Computed values

compound & symmetry & system & method & electron effective mass [m₀] \\
\hline
CaF2 & Pnma & -3% uniaxial strain along [010], other dimensions held & GGA-PBEsol & 0.75 \\